LaTaO<sub>4</sub> (P2/c, #13) | DFT (PBE) | formation enthalpy: -3.27 eV per atom
SnMoS<sub>2</sub>Se<sub>2</sub> (P3m1, #156) | PET-OMAD-S (machine-learned potential) (remark: doubtful: it includes the strain energy of another functional's geometry) | formation enthalpy: -0.39 eV per atom